First-principles data

compound, space group, case, functional, remark, result
Pca2_1 ZrO₂ (111) slab in vacuum (3 cation layers), -, "bulk P along [001], H₂O surface density of 4 per 46 Å² on each of the two faces", r2SCAN on r2SCAN+rVV10 geometries, not checked against measurements; some molecules are loosely bound and turn easily; sensitive to the arrangement of H, vacuum level difference between the polar faces (positive minus negative) -0.50 eV
a-In–Ga–Zn–O with cation ratio In:Ga:Zn = 4:1:1, -, "In atom (bonded to 6 O at 2.11 to 2.32 Å), pristine, quenched model 3", LAK on r2SCAN geometries, "such values missed their lab check, which had only other elements; a learned potential made the glass", QCC C_Q for In-115 -213 MHz
"indium zinc oxide (amorphous, 2 In per 1 Zn)", -, "O atom (bonded to 2 In and 1 Zn; 3.14 Å from the defect) at an O vacancy (charge +2; the missing O was bonded to 3 In; nearest metals In at 2.1 Å, In at 2.6 Å, In at 3.4 Å, In at 3.5 Å and In at 3.5 Å)", HSE06 on r2SCAN geometries, such values missed their lab check; a learned potential made the glass, C_Q(¹⁷O) 4.64 MHz
low-density a-InGaZnO₄ model with ρ = 5.24 g·cm⁻³, -, "O atom (bonded to 2 In and 1 Ga; 3.81 Å from the defect) at an O vacancy holding one H (charge +1; as H on metal; the missing O was bonded to 1 In, 1 Ga and 1 Zn; nearest metals In at 2.1 Å, Zn at 2.4 Å, Ga at 3.3 Å, In at 3.5 Å and Zn at 3.7 Å)", LAK on r2SCAN geometries, such values missed their lab check; a learned potential made the glass; includes a lasting rearrangement of the glass, C_Q(¹⁷O) 4.14 MHz
amorphous HfO2 with 6.7 OH per nm², -, "reaction O-[C4H12NSi]* + HfCpCl3 → O-Hf(C5H5)Cl2* + [C4H12NSi]Cl (HfCpCl3 = trichloro(cyclopentadienyl)hafnium) at a full inhibitor layer of bis(dimethylamino)dimethylsilane (bound by SiMe2(NMe2)2 + H* → SiC4H12N* + C2H7N; 1.7 per nm²), less one molecule per cell,, 1.19 nm² cell, gas at 10 Pa", transition-state theory on optB88-vdW//r2SCAN+rVV10, not checked against measurements; one patch of a glass that a learned potential made; with estimated vibrations, "log10 of the net rate per site in s⁻¹ at 150 °C, ignoring competing reactions -15.2; log10 of the net rate per site in s⁻¹ at 250 °C, ignoring competing reactions -12.8; log10 of the net rate per site in s⁻¹ at 350 °C, ignoring competing reactions -11.2"
gas-phase dissociation n-C6H14 → CH3CHCH2CH2CH2CH3 + H, -, parent molecule: hexane, r2SCAN-D4//ωB97X-D3(BJ), not checked against measurements, BDE at 0 K 3.91 eV
NO adsorbate on TiN(111) with a mixed O/O-H termination (2:1) that completely fills the next-layer N sites, -, associative (non-dissociative) adsorption at 1.08 nm⁻², r2SCAN+rVV10, an idealized termination; a bond of the surface opens, shortest adsorbate–surface N–Ti distance 2.00 Å; shortest adsorbate–surface O–Ti distance 1.86 Å; largest adsorption-induced change in N-O bond length 0.273 Å
the bcc Mo(110) / 3 atomic planes of N-terminated rock-salt TiN(111) / bcc Mo(110) junction, -, "listed from the bottom up, matched at 10:9:10 surface cells, strained by up to 0.9%, close-packed rows parallel", r²SCAN, this method missed its lab check; an idealized interface, W_ad between the TiN and the upper Mo 4.57 J/m²
conversion of the adsorbates Al(N(CH₃)₂)3 and CuCl into the adsorbates Al(N(CH₃)₂)3Cl and Cu on θ-CuAl₂(001) terminated by aluminum, -, -, harmonic transition-state theory on r2SCAN+rVV10//rev-vdW-DF2, the same calculation in rev-vdW-DF2 missed its lab check on barriers; the surface itself rearranges, "200 °C forward rate constant per site at unit coverages, log10(k/s⁻¹) 3.4; 300 °C forward rate constant per site at unit coverages, log10(k/s⁻¹) 4.9; 400 °C forward rate constant per site at unit coverages, log10(k/s⁻¹) 5.9; log₁₀(k_−1/s⁻¹), reverse step, per site with θ = 1 for each reacting adsorbate, T = 300 °C 3.1"
CHCHCHCHCHO adsorbed on the Ru (0001) facet, -, -, rev-vdW-DF2, this method missed its lab check, "formation energy E_f with respect to gaseous CH₄, H₂O and H₂ 3.88 eV"
AlH2(dmap) adsorbed on Cu(111), -, dmap: 1-dimethylamino-2-propoxide, r2SCAN+rVV10//rev-vdW-DF2, "the same calculation in rev-vdW-DF2 missed its lab check; some starts fell apart, so it may be short-lived", "adsorption energy (negative values indicate binding) -2.13 eV; formation energy E_f with respect to solid aluminum and gaseous CH₄, H₂O, NH₃ and H₂ 2.17 eV"
gas-phase dissociative electron attachment e⁻ + TiCp(NMe2) → Ti(NMe2) + Cp⁻, -, -, PBE0-D3(BJ)//ωB97X-D3(BJ), not checked against measurements; a ground state's spin is unsure, minimum energy thermochemically required for the reaction at 0 K 2.52 eV
tetragonal pentatungsten trisilicide, -, -, r2SCAN + spin-orbit coupling, not checked against measurements, "ρλ along the a axis at constant λ 15.9 ×10⁻¹⁶ Ω m²; ρ₀λ product along c (constant mean free path approximation) 19.3 ×10⁻¹⁶ Ω m²; directionally averaged resistivity–mean free path product, constant-λ approximation 16.9 ×10⁻¹⁶ Ω m²"
metallic silver, No. 225, "atomic sulfur adsorbed on the (111) surface, vicinal (332) face without reconstruction, 13.2 Å terraces separated by close-packed B ledges (triangular microfacets), one S per 8.6 Å of ledge, occupying an hcp hollow at the centre of the terrace and bonding to 3 terrace Ag", GGA-PBEsol, -, Δz above the unrelaxed top layer of the terrace 1.69 Å; d_min(S-Ag) 2.41 Å
Lu-doped wurtzite Al₀.₆₇Sc₀.₃₃N with Lu on 8.33% of cation sites, -, "fully relaxed, single Al₂₈Sc₁₆Lu₄N₄₈ SQS", GGA-PBEsol, the same calculation in r2SCAN+rVV10 missed its lab check, ion-clamped dielectric constant perpendicular to c 5.64; optical dielectric constant along the c-axis 5.94
the reaction Al(N(CH3)2)* → Al* + N(CH3)2* on Al/Ni-terminated NiAl(110), -, -, optB88-vdW//rev-vdW-DF2, this method puts whole depositions too far uphill, "energy change of the surface reaction, each species adsorbed on its own 0.96 eV"
HfO2/SiO2 on Si0.75Ge0.25(001) strained to Si, -, Ge atom (bonded to 3 Si at 2.33 to 2.35 Å and 1 Ge at 2.40 Å; 2.0 Å into the Si0.75Ge0.25 from the Si0.75Ge0.25/SiO2 interface at the channel's upper face) in a stack, HSE, one small model of the interface; the alloy is an ordered stand-in, ground-state IAO charge of Ge -0.23 e
gas-phase protolysis Ir(acac)(CO)2 + N2H4 → Ir(NH2NH)(CO)2 + Hacac, -, "Hacac: acetylacetone (enol), acac: acetylacetonate", transition-state theory with Eckart tunneling on r2SCAN-D4//ωB97X-D3(BJ), the same calculation in ωB97M-V missed its lab check on rates, "log10 k at 100 °C (high-pressure limit, k in cm³ molecule⁻¹ s⁻¹) -25.3; log10 k at 200 °C (high-pressure limit, k in cm³ molecule⁻¹ s⁻¹) -23.0; log10 k at 300 °C (high-pressure limit, k in cm³ molecule⁻¹ s⁻¹) -21.4; log10 k at 400 °C (high-pressure limit, k in cm³ molecule⁻¹ s⁻¹) -20.3"
Pca2_1 Hf₀.₅Zr₀.₅O₂ (101) slab in vacuum (8 cation layers), -, "polar axis c, Hf and Zr in alternate planes, at -3% biaxial strain, with 1 × (OH⁻ added on the positive face and H⁺ added on the negative face) per 35 Å² cell", r2SCAN+rVV10, not checked against measurements, ECN of cation layer 7 from the P+ surface 6.4; ECN of cation layer 8 from the P+ surface 5.1
carbon, No. 227, "uniaxial tension along [100] superimposed on a constant hydrostatic pressure of 4 GPa, other stress components relaxed, stress and strain relative to the hydrostatic state", r²SCAN, -, minimum eigenvalue of the acoustic tensor at 20% tensile strain 199.7 GPa; minimum eigenvalue of the acoustic tensor at 27.5% tensile strain 68.6 GPa; minimum eigenvalue of the acoustic tensor at 30% tensile strain 29.4 GPa
wurtzite AlN, P63mc, "Si on N's site, net spin 2 μB at charge +3 and 3 μB at charge +2", HISS + one-dimensional multiphonon theory with HSE06 coupling, "one charge is never the lowest (negative U); the spin is unsure; a lower electronic state was found; one vibration describes it poorly; the repulsion is overstated; such values missed their lab check badly, and real capture can be far faster", hole capture cross section by direct multiphonon emission at room temperature for the defect in charge state +2 2.5e-19 cm²
Rh(111) with 1.0 Br per nm² on its terrace, -, "etch step *Rh + *Br → RhBr(g) (the Rh is an adatom, and takes Br from the terrace), 0.99 nm² cell", RPBE//r2SCAN+rVV10, not checked against measurements; its electronic state is in doubt; r2SCAN+rVV10's magnetism here may be an artefact; the open-shell product is less sure, reaction energy including product desorption 3.07 eV; ΔE_des of the gaseous product 3.17 eV
"surface-bound CHNH₂ on PtSi (011) in the b < a < c axis setting, Si-terminated", -, -, optB88-vdW//rev-vdW-DF2, the same calculation in rev-vdW-DF2 missed its lab check, "formation energy E_f with respect to gaseous CH₄, NH₃ and H₂ 0.96 eV"
a-SiO₂ on a-InGaZnO₄ (model 2), -, added F atom (bonded to 1 Ga at 1.92 Å and 1 In at 2.24 Å with an angle of 125°; 1.6 Å into the amorphous InGaZnO4 from the interface) at an O vacancy with added 2 F (charge 0; 2.9 Å into the amorphous InGaZnO4 from the interface) in a stack, r2SCAN ΔSCF on HSE06 geometries, atoms' shifts narrowly missed their lab check; one small model of the interface; includes a wider rearrangement of the stack, "F 1s photoelectron binding energy E_b (from the a-InGaZnO₄ valence-band top, scale anchored to one experimental line) 683.57 eV"
Σ27 (115)[1-10] symmetric tilt grain boundary in CsCl-type RhAl, -, -, RPBE, not checked against measurements, work of separation into two free surfaces 2.97 J/m²
alpha-Al2O3, R-3c, "Cl on O's site next to interstitial H, charge 0, atom: Al with 1 H at 1.54 Å, 4 O at 1.79 to 2.30 Å and 1 Cl at 2.38 Å, 1.5 Å from the defect", r2SCAN ΔSCF, "such values missed their lab check, which had only other elements", "E_B(Al 2p) − E_B(Al 2p, perfect crystal) -0.28 eV; initial-state Al 2p binding-energy shift with respect to the pristine crystal -0.02 eV; ΔE_B(Al 2p) due to final-state effects (vs. the pristine host) -0.26 eV"
diamond cubic elemental silicon, No. 227, "Feᵢ–Hᵢ center, total magnetic moment 3 μB for q = +2 and 2 μB for q = +1, metastable configuration at q = +2", DD-r2SCAN, "one charge would lose its carrier to a band; the carrier changes its orbital on the way; such barriers missed their lab check, and real ones can be far lower", "Marcus barrier for electron capture in charge state +2 1.72 eV; hole capture barrier E_b (classical, CCD, initial charge state q = +1) 0.08 eV; Marcus barrier for hole capture in charge state +1 0.08 eV"
α-quartz silicon(IV) oxide, No. 154, "Mg_Si–Vac_O center, charge +1, spin 1/2, about C1 symmetry, nucleus: O with 2 Si at 1.59 to 1.61 Å, 2.56 Å from the atom with the most spin", PBEsol on HSE06 geometries, "HSE06, which gave the structure, may spread the hole too far", ¹⁷O hyperfine coupling (A_xx + A_yy + A_zz)/3 -3.27 MHz; anisotropic part b of the ¹⁷O hyperfine interaction (A∥ = a_iso + 2b) -7.78 MHz; ¹⁷O quadrupole coupling constant -4.57 MHz; net unpaired spin inside the atomic Voronoi polyhedron 0.045 electrons
Sc-doped wurtzite AlN with Sc on 8.33% of cation sites, -, "(0001) film, ε_xx = ε_yy = -3%, single SQS cell (Al₄₄Sc₄N₄₈)", r2SCAN+rVV10, -, mass density 3.449 g/cc; effective polar-mode frequency perpendicular to the c-axis 702 cm⁻¹; effective polar phonon frequency (∥ c) 638 cm⁻¹
the reaction NH3* + I* → NH2* + HI* on Ni-terminated δ-Ni2Si(100) (axes b < a < c), -, -, rev-vdW-DF2, not checked against measurements, "energy change of the surface reaction, each species adsorbed on its own 1.66 eV"
isolated neutral Ca–Os diatomic system, -, "lowest-energy electronic solution found, vs. two non-interacting atoms", scalar-relativistic r2SCAN, not checked against measurements, interatomic potential energy U(r) at r = 0.3 Å 8651.4 eV; interatomic potential energy U(r) at r = 0.35 Å 5789.5 eV; interatomic potential energy U(r) at r = 0.4 Å 3979.7 eV; interatomic potential energy U(r) at r = 0.45 Å 2792.6 eV; interatomic potential energy U(r) at r = 0.5 Å 2008.6 eV; interatomic potential energy U(r) at r = 0.6 Å 1110.0 eV
surface reaction [Mo(CH₃C(O)CHC(CH₂)O)(acac)]_ad → [Mo(acac)]_ad + [CH₃C(O)CHC(CH₂)O]_ad on the (321) facet of Mo, -, acac: acetylacetonate, rev-vdW-DF2, "this method missed its lab check; the barrier may be too low, as DFT didn't follow the whole path", E_a from the adsorbed reactant 1.71 eV